DFT results

PBEsol predicts that wurtzite GaN containing 8.33 at.% erbium relative to total cations (stress-free, one quasi-random Ga44Er4N48 cell) (remark: not checked against measurements) has a lattice parameter a of 3.232 angstrom and a unit-cell parameter c of 5.218 angstrom.
HSE06 + transition-state theory with a kT/h prefactor gives an N vacancy near the interface of Si3N4 on the polar faces of GaN (1.4 Å into the amorphous Si3N4 from interface 2, the N face, (000-1), of GaN against Si3N4, total charge +1, reaction: the N vacancy + H2 → 2 H on its cations) (remark: one path at one site in one model; the bonds that change differ from those named; the reactants have a lower arrangement; not checked against measurements) a log10 of the ZPE-corrected forward rate constant in s⁻¹ at 125 °C of 3.0 and a log10 of the ZPE-corrected forward rate constant in s⁻¹ at 400 °C of 7.3.
HSE06 gives W_In + H near the interface of amorphous Al2O3 on amorphous In3GaZn2O8 (6.5 Å into the amorphous In3GaZn2O8 from interface 1) (remark: one site in one model; shallow levels aren't counted) an equilibrium trap charge state with EF at Ev of a-In3GaZn2O8 of 4 e and an equilibrium charge state at EF = EC in a-In3GaZn2O8 of 3 e.
rev-vdW-DF2 predicts that the band of the Si-H stretch of SiH bonded to two Si and Sn (one mode per cell) at the reacting site after the step SiH4(g) → SiH3* + H* (at the two atoms of one dimer (bare Si and bare Sn)) on silicon (001) (clean, 2x1 reconstruction) (2.4 nm² cell) (remark: the product may have lower forms) has an average interatomic distance in the bonds that stretch of 1.506 angstrom.
r²SCAN+rVV10 predicts that EtOH adsorbed on TiN(111), with a full layer of O in the places of the next N, and H on one O in three (coverage 1.08 per nm², intact) (remark: an idealized termination) has an adsorbate net charge from Bader analysis of 0.03 e and an adsorption-induced work function change of 0.02 eV.
r²SCAN+rVV10 predicts that polar Pca2₁ HfO2 containing Al on 12.5% of cation sites together with compensating O-site vacancies on 3.12% of O sites ((001) film at +2% biaxial strain, one quasi-random Hf28Al4O62 cell, single domain, axis 1 the long one and 3 along the polarization as counted from fluorite) (remark: not checked against measurements; a more distorted form of the stress-free polar phase is lower) has a second-order elastic constant C44 of 80 GPa, a second-order elastic constant C55 of 22 GPa and a second-order elastic constant C66 of 67 GPa.
scalar-relativistic MP2 predicts that the Ag–Pt pair (neutral atoms, isolated) (lowest electronic state found, relative to the separate atoms) (remark: not checked against measurements; lacks spin-orbit coupling, which matters here) has a pair interaction energy at an interatomic distance of 1.8 Å of 5.567 eV, a pair interaction energy at an interatomic distance of 2 Å of 0.479 eV, a pair interaction energy at an interatomic distance of 2.2 Å of -1.576 eV and a pair interaction energy at an interatomic distance of 2.4 Å of -2.274 eV.
HSE06 on r²SCAN geometries gives a Ga atom (with a share of the trapped electrons; neighbours O at 1.81, 1.91 and 1.96 Å; nearest metal In at 2.60 Å; 1.54 Å from the defect) at an O vacancy (charge 0; the missing O was bonded to 1 In and 2 Ga; nearest metals Ga at 1.5 Å, In at 1.7 Å, Ga at 2.5 Å, Zn at 3.3 Å and In at 3.4 Å) in amorphous InGaZnO4 of low density (5.53 g/cm³) (remark: such values missed their lab check; a learned potential made the glass) a C_Q (e²qQ/h) of ⁷¹Ga of -26.6 MHz and an electric-field-gradient (EFG) asymmetry η of 0.44.